{"formula": "rock-salt AlN with 12.5% Si substitution and 4.17% compensating cation vacancies (both per cation site)", "case": "stress-free, one quasi-random Al40Si6N48 cell", "xc": "r2SCAN+rVV10", "average Bader charge of Al [e]": 2.54, "average Bader charge of Si [e]": 3.16, "average Bader charge of N [e]": -2.52}
{"formula": "siloxane-bridged (0001) surface of α-quartz SiO2, initially bare, after substitution of 2 F for each of 7.0 O atoms per nm²", "case": "reaction O(surface) + F2(g) → 2 F(surface) + 1/2 O2(g), 1.44 nm² cell", "xc": "RPBE//r2SCAN+rVV10", "remark": "not checked against measurements; a rebuilt layer, which a real surface needn't reach", "average reaction energy from zero to this coverage [eV]": -4.26}
{"formula": "amorphous HfO2 surface with an OH density of 6.7 nm⁻²", "case": "reaction [C6H5N]H* + Ru(EtCp)2 → [C6H5N]Ru(EtCp)* + EtCpH (Ru(EtCp)2 = bis(ethylcyclopentadienyl)ruthenium) at a full inhibitor layer of aniline (bound by aniline + OH* → C6H6N* + H2O; 4.2 per nm²), less one molecule per cell,, 1.19 nm² cell", "xc": "ωB97M-V//r2SCAN+rVV10", "remark": "not checked against measurements; one patch of a glass that a learned potential made", "transition-state energy relative to the separated reactants [eV]": 2.29, "reaction barrier from the adsorbed state [eV]": 3.22, "reaction energy from the separated reactants to the adsorbed products [eV]": 1.69, "net reaction energy with reactants and products at infinite separation [eV]": 1.99}
{"formula": "amorphous oxide with a metal composition of In:Ga:Zn = 2:2:1", "case": "Ga atom (bonded to 4 O at 1.84 to 1.86 Å), defect-free, quenched sample 5", "xc": "LAK on r2SCAN geometries", "remark": "such values missed their lab check; a learned potential made the glass", "gallium-71 quadrupolar coupling C_Q [MHz]": -6.9}
{"formula": "the reaction RhCl(CO)2* → Rh(CO)2* + Cl* on Rh(111) precovered with 6.0 NH per nm²", "case": "1.01 nm² cell", "xc": "r2SCAN+rVV10//rev-vdW-DF2", "remark": "the same calculation in rev-vdW-DF2 missed its lab check on clean surfaces' barriers; the barrier may be too high, as the path starts above the reactants' lowest state; the saddle has no imaginary mode on a rigid slab; the slab's lower magnetic state isn't used", "apparent activation energy relative to the gas-phase reactant [eV]": -2.86, "change in apparent activation energy relative to the clean surface, both measured from the gas phase [eV]": 1.02}
{"formula": "gaseous [Cu(NEtMe)]2", "xc": "PBE0-D3(BJ)", "electric dipole moment [D]": 0.00, "orbital energy of the HOMO [eV]": -5.05, "computed frontier orbital energy gap [eV]": 3.80, "ZPVE [kJ mol⁻¹]": 579.1, "standard molar entropy S°_m(298 K) [J/(mol K)]": 490, "strongest IR band position (harmonic) [cm-1]": 2965}
{"formula": "wurtzite GaN with Sc on 33.3% of the cation sites, with the dopants filling adjacent basal planes in turn", "case": "stress-free, Ga32Sc16N48 cell", "xc": "r2SCAN+rVV10", "remark": "not checked against measurements", "piezoelectric coupling coefficient kt^2 [%]": 3.1}
{"formula": "solid Ga2(C4H10N2O2)(Me)4 (C4H10N2O2 has SMILES CN([O-])CCN(C)[O-])", "case": "molecular crystal, space group Pbcn, 4 formula units per primitive cell", "xc": "PBE0-D4//rev-vdW-DF2", "remark": "the same calculation in rev-vdW-DF2 missed its lab check on differences between like compounds", "magnitude of the static lattice energy (vibrations neglected) [kJ mol⁻¹]": 104.4, "estimated sublimation enthalpy ΔH_sub at 298 K (static ΔE_sub − 2RT) [kJ mol⁻¹]": 99.4, "D4 contribution to ΔE_sub (static) [kJ mol⁻¹]": 96.6}
{"formula": "interstitial H in amorphous InGaZnO4", "case": "charge -1, with H bonded to Zn at 1.75 Å, In at 1.85 Å, and 2.37 Å from the nearest O", "xc": "r²SCAN", "remark": "a learned potential made the glass; this method's wavenumbers just missed their lab check", "frequency of the highest harmonic H mode [cm-1]": 1514, "Bader charge of the hydrogen atom [e]": -0.45}
{"formula": "the gas-phase dissociation Hf(NMe2)(OH)2⁻ → Hf(OH)2⁻ + NMe2", "xc": "ωB97M-V//ωB97X-D3(BJ)", "remark": "not checked against measurements", "fragmentation energy at 0 K [eV]": 3.88}
{"formula": "OH-terminated 4H-SiC(0001) (one OH per surface Si atom)", "case": "band of the symmetric C-H stretch of CH3 bonded to Si (3 modes per cell) at the reacting site after the step O-H* + SiMe3(NMe2) → O-SiMe3* + HNMe2, 1.0 nm² cell", "xc": "r2SCAN+rVV10", "remark": "an idealized termination; the product may have lower forms", "intensity-weighted centroid of the harmonic frequencies [cm-1]": 3019, "anharmonicity-corrected wavenumber (Morse model) [cm-1]": 2891, "harmonic frequency of the deuterated isotopologue (D replacing H) [cm-1]": 2171}
{"formula": "vapor-phase elimination of atomic I from InI2 to give InI", "xc": "B2GP-PLYP-D3(BJ)//ωB97X-D3(BJ)", "remark": "not checked against measurements", "bond dissociation energy at 0 K [eV]": 0.99}
{"formula": "beta-silicon nitride", "case": "titanium interstitial, charge +1, spin 3/2, about S6 symmetry, nucleus: Ti with 6 N at 2.43 Å, part of the defect and with the most spin", "xc": "PBEsol on HSE06 geometries", "spin-up minus spin-down electron count in the atom's Voronoi cell [electrons]": 2.257}
{"formula": "OsSi2 (osmium disilicide)", "sg": "C2/m", "case": "r2SCAN structure, axes b < c < a", "xc": "r2SCAN+SOC + Boltzmann transport with a constant relaxation time", "remark": "the same calculation in r2SCAN missed its lab check on Hall coefficients for a constant mean free path; it has a gap, or nearly one, in some functional, so may be no metal; a component's sign depends on the scattering that is assumed; so anisotropic that a polycrystal's value can lie far from the mean", "ordinary Hall effect (OHE) coefficient averaged over orientations at 295 K (weak field, negative for electrons) [×10⁻¹⁰ m³/C]": -39.7}
{"formula": "diamond cubic silicon", "sg": "Fd-3m", "case": "pair made of a fluorine interstitial and a gold substitutional, charge -1, C1 but nearly Cs symmetry, atom: the defect's F, with 1 Si as neighbours", "xc": "r²SCAN", "highest local vibrational mode (LVM) frequency with only this atom allowed to move [cm-1]": 640, "single-atom vibrational frequency along the axis of intermediate stiffness with all other atoms frozen [cm-1]": 191, "ν̃_E (softest axis, all other atoms fixed) [cm-1]": 129}
{"formula": "amorphous-phase Ga2O3", "case": "O atom (bonded to 3 Ga at 1.84 to 1.94 Å) (the lower in coupling of 2 such), defect-free, quenched sample 4", "xc": "HSE06 on r2SCAN geometries", "remark": "such values missed their lab check; a learned potential made the glass", "¹⁷O C_Q [MHz]": 5.86}
{"formula": "Pd2B (palladium boride)", "sg": "Pnnm", "xc": "TASK", "remark": "not checked against measurements", "ρ₀λ product along a (constant mean free path approximation) [×10⁻¹⁶ Ω m²]": 12.7, "product of bulk resistivity and electron mean free path for current along b, with constant mean free path [×10⁻¹⁶ Ω m²]": 7.80, "ρ₀λ product along c (constant mean free path approximation) [×10⁻¹⁶ Ω m²]": 21.4, "(ρ₀λ)_avg, average over transport directions, constant mean free path [×10⁻¹⁶ Ω m²]": 11.8}
{"formula": "*SiCl3 → *SiCl2 + *Cl over Mo(110)", "xc": "harmonic transition-state theory on optB88-vdW//rev-vdW-DF2", "remark": "the same calculation in rev-vdW-DF2 missed its lab check on barriers; the saddle is mainly another motion than the bond's breaking", "log₁₀ of the forward rate constant kf (s⁻¹) at 200 °C": 12.0, "log₁₀ of the forward rate constant kf (s⁻¹) at 300 °C": 12.1, "log₁₀ of the forward rate constant kf (s⁻¹) at 400 °C": 12.1, "base-10 logarithm of the per-site reverse rate constant in s⁻¹ at 300 °C and unit coverages": 4.6}
{"formula": "gas-phase reaction TaF4(NHMe) → TaHF4 + HN=CH2", "xc": "PBE0-D3(BJ)", "absolute wavenumber of the transition state's imaginary normal mode [cm-1]": 308, "length of the C-H bond being cleaved at the first-order saddle point [angstrom]": 1.984, "length of the Ta-N bond being cleaved at the first-order saddle point [angstrom]": 2.262, "RTS(Ta-H) for bond formation [angstrom]": 1.844}
{"formula": "ferroelectric Pca2_1 Hf0.5Zr0.5O2(001) film sandwiched between Ti-terminated TiN(111) electrodes under short-circuit conditions", "case": "8 cation planes thick, ordered alloy, rock-salt TiN strained to fit the film, abrupt single-domain model, polarization counted from cubic fluorite, with 1/2 O removed for each outermost cation at its top interface, polarized toward the top interface, at the interface that the polarization points toward", "xc": "r2SCAN+rVV10", "remark": "not checked against measurements; the film became distorted at an interface; the film reconstructed here", "areal number density of film O to electrode Ti contacts [per nm²]": 11.4, "minimum d(O–Ti) across the interface (film O, electrode Ti) [angstrom]": 2.08, "mean contact distance d(O_film–Ti_electrode) [angstrom]": 2.19, "areal number density of film Zr to electrode Ti contacts [per nm²]": 13.9, "minimum d(Zr–Ti) across the interface (film Zr, electrode Ti) [angstrom]": 2.88, "mean contact distance d(Zr_film–Ti_electrode) [angstrom]": 3.30}
{"formula": "Li-Zn-Sn compound Li3Zn2Sn4", "sg": "P63/mmc", "case": "r2SCAN structure", "xc": "HSE06 + Boltzmann transport with a constant mean free path", "remark": "the same calculation in r2SCAN missed its lab check", "apparent Hall density at T = 295 K based on the magnitude of the average RH [×10²² cm⁻³]": 0.503, "ratio of Hall mobility to mean free path (in nm) at 295 K [cm2/V·s]": 3.86}
{"formula": "gaseous RuOF⁺", "case": "singlet, cation of: fluorooxoruthenium", "xc": "ωB97X-D3(BJ)", "mode 1 harmonic frequency (3 modes sorted low to high) [cm-1]": 177, "mode 2 harmonic frequency (3 modes sorted low to high) [cm-1]": 785, "mode 3 harmonic frequency (3 modes sorted low to high) [cm-1]": 1232}
{"formula": "single K atom on Se-deficient freestanding monolayer 1H-WSe2, one Se atom removed from the top surface", "xc": "rev-vdW-DF2 on r2SCAN+rVV10 geometries", "remark": "the same calculation in r2SCAN+rVV10 missed its lab check", "−ΔE_ads at the most stable site, relative to the free atom [eV]": 2.07, "penetration transition-state energy vs. free atom [eV]": 6.21, "energy relative to an adatom on the pristine sheet at its deepest site [eV]": -1.18, "relative energy of the pass-through transition state (zero: adatom on pristine sheet) [eV]": 7.10}
{"formula": "Rb–Ir pair (neutral atoms, isolated)", "case": "lowest electronic state found, head-on collision, by centre-of-mass energy", "xc": "scalar-relativistic LDA", "remark": "not checked against measurements", "closest-approach distance at 300 eV [angstrom]": 0.941, "closest-approach distance at 1000 eV [angstrom]": 0.701, "closest-approach distance at 3000 eV [angstrom]": 0.515}